Calculated properties

LiRbO (space group Pnma, orthorhombic), As on the O site, 1 out of 8; r²SCAN; net spin magnetisation per cell: 1 Bohr magnetons; maximum atom-resolved spin moment: 0.442 Bohr magnetons
InSc₃Y₄N₈ (space group R3m, rhombohedral), neutral vacant Y site (site 4 of 4), supercell size: 48 atoms; r²SCAN (remark: doubtful: the moment doesn't fit the electron count, so bands are partly filled on this k-mesh); net spin magnetisation per cell: 2.125 Bohr magnetons; maximum atom-resolved spin moment: 0.355 Bohr magnetons
keatite (SiO2) (space group P43212), Zn substituting for Si (site 1 of 2), 1 in 12; SCAN; net spin magnetisation per cell: 2 Bohr magnetons; maximum atom-resolved spin moment: 0.408 Bohr magnetons
TaTe₂H (space group R3m, rhombohedral), Bi on the Te site (site 2 of 2), 1 out of 32; DFT-LDA (remark: doubtful); net spin magnetisation per cell: 0.200 Bohr magnetons; maximum atom-resolved spin moment: 0.040 Bohr magnetons
FeSeO₄ (space group Pmn2₁, orthorhombic), N on the O site (site 1 of 3), x_N = 12.5%; GGA-PBEsol (remark: not the ground state); net spin magnetisation per cell: 9 Bohr magnetons; maximum atom-resolved spin moment: 3.561 Bohr magnetons
Cs2Li4AsSb (space group Pmm2), Pt substituting for Li (next to 1 As, 3 Li and 2 Sb), 1 in 16; GGA-PBEsol (remark: doubtful); net spin magnetisation per cell: 0.500 Bohr magnetons; maximum atom-resolved spin moment: 0.120 Bohr magnetons
LuLiRb₂Cl₆ (space group Fm3̄m, cubic), Se on the Cl site, x_Se = 8.33%; PBEsol+SOC; net spin magnetisation per cell: 0.995 Bohr magnetons; maximum atom-resolved spin moment: 0.466 Bohr magnetons; highest atom-resolved orbital moment m_L in absolute value: 0.262 Bohr magnetons
C15 Co₂Nb (space group Fd3̄m, cubic), Ir on the Nb site, 1 out of 8; GGA-PBEsol (remark: doubtful); net spin magnetisation per cell: 4.032 Bohr magnetons; maximum atom-resolved spin moment: 0.289 Bohr magnetons
HgCdS₂ (space group P3m1, trigonal), Bi on the S site (next to 4 Cd), 1 out of 16; r2SCAN+D3(BJ)-ATM (remark: doubtful: the moment doesn't fit the electron count, so bands are partly filled on this k-mesh); net spin magnetisation per cell: 0.693 Bohr magnetons; maximum atom-resolved spin moment: 0.220 Bohr magnetons
Ag2In2S3Te (space group C2), As substituting for Te, 20% As; mBJ; net spin magnetisation per cell: 1 Bohr magnetons; maximum atom-resolved spin moment: 0.315 Bohr magnetons
4H-ZnS (space group P63mc), Rh substituting for Zn (site 2 of 2), 1 in 16; r2SCAN+D3(BJ); net spin magnetisation per cell: 3 Bohr magnetons; maximum atom-resolved spin moment: 1.739 Bohr magnetons
InClBr₂ (space group P1, triclinic), Te on the Cl site (site 2 of 2), 1 out of 8; r2SCAN+D4; net spin magnetisation per cell: 1 Bohr magnetons; maximum atom-resolved spin moment: 0.602 Bohr magnetons
Cr₄SbSe₈ (space group R3̄m, rhombohedral), S on the Se site (3-fold site), 1 out of 16; HSE; net spin magnetisation per cell: 22.49 Bohr magnetons; maximum atom-resolved spin moment: 3.190 Bohr magnetons
zinc-blende MgSe (space group F4̄3m, cubic), Rh on the Mg site, x_Rh = 6.25%; DFT-LDA; net spin magnetisation per cell: 3 Bohr magnetons; maximum atom-resolved spin moment: 1.674 Bohr magnetons
wurtzstannite ZnCu₂GeS₄, Co on the Cu site, x_Co = 25%; GGA-PBEsol; net spin magnetisation per cell: 2 Bohr magnetons; maximum atom-resolved spin moment: 1.567 Bohr magnetons
AlFe₂Mn (space group I4/mmm, tetragonal), Ag on the Mn site, 1 out of 8; GGA-PBEsol (remark: doubtful: the moment doesn't fit the electron count, so bands are partly filled on this k-mesh); net spin magnetisation per cell: 2.872 Bohr magnetons; maximum atom-resolved spin moment: 2.222 Bohr magnetons